With BLYP, we obtain for La₈Ag₂Al in C2/m (remark: doubtful: it includes the strain energy of another functional's geometry) an energy of formation of -0.15 eV per atom.
Calculations on TaNbCSe₂ in Cm with r²SCAN+D3(BJ) yield an energy of formation of -0.93 eV per atom.
With HSE06, we obtain for BaRhCu₂ in R3m (remark: doubtful: it includes the strain energy of another functional's geometry) an energy of formation of -0.13 eV per atom.
Calculations on Ag₄CoIr₃Te₈ in R3̄m with r2SCAN yield an energy of formation of -0.12 eV per atom.
With PBEsol, we obtain for TaV₂Ru in F4̄3m an energy of formation of -0.24 eV per atom.
With SevenNet-l3i5 (machine-learned potential), we obtain for In₂Ga₂STe₃ in R3m an energy of formation of -0.28 eV per atom.
Calculations on LaPdZnGa₂ in I4̄m2 with HSE06 (remark: doubtful: it includes the strain energy of another functional's geometry) yield an energy of formation of -0.75 eV per atom.
Calculations on RbAg3Se2 in C2/m with PBEsol yield an energy of formation of -0.41 eV per atom.